Calculated properties

We ran PET-MAD, by classical dynamics on Na2Zr7N10 (C2/m) (temperature: 1600) and found that its mean CLTE, 300 K to 1600 K (MD, universal potential) is 9.8 ppm/°C.